* SrPbSe2 [R-3m]: GGA-PBEsol volume 29.3 Å³/atom
* MgLaYAl [F-43m]: r²SCAN volume 27.0 Å³/atom
* Pt2SSe3 [Cm]: r2SCAN+D3(BJ) volume 20.5 Å³/atom
* Nb3TaBaO6 [I4/mmm]: GGA-PBEsol volume 12.9 Å³/atom
* AuLa3O6 [P2/m]: GGA-PBEsol volume 15.1 Å³/atom
* RuVNb4 [P4/mmm]: r²SCAN volume 16.5 Å³/atom
* Ba2AgPd3Zn4 [C222]: HSE volume 22.3 Å³/atom
* IrBaSbO6 [P312]: HISS volume 15.3 Å³/atom
* HgCd3SeS3 [Amm2]: HSE volume 26.5 Å³/atom
* Sn2CdTe3 [Fmmm]: HISS volume 30.6 Å³/atom
* NbMg5O6 [C2/m]: SevenNet-0 (machine-learned potential) volume 10.2 Å³/atom
* PbCa2Br6 [C2/m]: rVV10 volume 33.5 Å³/atom
* rubidium calcium trichloride [I4/mcm]: GGA-PBEsol volume 29.3 Å³/atom
* Ru3TaTi2 [Cmmm]: r²SCAN volume 14.9 Å³/atom
* In4MgSr5 [P4/mmm]: PET-OMat-S (machine-learned potential) (remark: doubtful: it relaxed to a cell whose proportions differ from the given one's by over 8%) volume 34.4 Å³/atom
* MoWGe4 [P4/mmm]: PET-OMAD-S (machine-learned potential) volume 14.9 Å³/atom